Calculated properties

* GeSb2Te(10-17) surface (R3m): r²SCAN (remark: may be polar) surface formation energy 0.32 J m⁻²
* BMg (P63/mmc), spin polarisation off: r²SCAN formation energy from the elements 0.23 eV atom⁻¹
* Er3Ni2Sb3O14 (C2): r2SCAN+U (remark: 4f levels left out) computed band-gap energy 2.69 eV
* B4CaFe (Pbam): r²SCAN total magnetic moment per atom 0.00 μB per atom
* Al3Li4NbO8 (R3m), start: r²SCAN: G0W0 from r2SCAN lowest direct r2SCAN+G0W0 bandgap 3.25 eV, energy of the minimum direct gap above E_g in r²SCAN-based G₀W₀ 0.05 eV
* Mo2C (dimolybdenum carbide) (Pn-3m): r²SCAN density 7.54 g/cc, formation energy with respect to competing phases 1147 meV per atom, D(E_F) 0.64 per eV per atom; vs measured: Mo2C (cph (L'_3), P63/mmc): density = 9.04 g/cm³ (single crystal, 293 K)
* LaMo3O6 (P-1), temperature: 900, bands: hse06, carriers: electrons, doping: 19: strained cells' levels (r2SCAN, without spin-orbit coupling) electron deformation potential 1.3 eV
* B4Co7Zn (Amm2): r²SCAN largest local moment 1.51 μ_B, J_s 0.86 T, absolute value of the spin polarization at E_F 47 %, energetic preference for ferromagnetism over the lowest-lying alternative ordering 23 meV per magnetic atom